AM05 predicts that Pb2SeTe (space group Fd-3m) (remark: doubtful: it includes the strain energy of another functional's geometry) has a total-energy difference E − E(ordered Imma) of -13.36 meV/atom.